Within MACE-MPA-0 (machine-learned potential), TiWAl2 [Pmmm] is found to have an E_f of -0.3 eV per atom.
PtHgPb4 [I422] was studied in PET-OMat-S (machine-learned potential), where its E_f equals 0.0 eV per atom.